Calculations on I-43d Bi4Ge3O12(100) on I-4 Cu2ZnSnS4(100) with r²SCAN+rVV10 yield a work of interfacial separation of 0.979 J m-2, a shortest distance across the interface of 1.70 Å and an interface dipole Δ of 0.364 eV.

With r²SCAN+rVV10, we obtain for a Pt(111)/PbTe(100) junction (remark: this method failed a lab check: work of separation) a work of interfacial separation of 1.79 J m-2.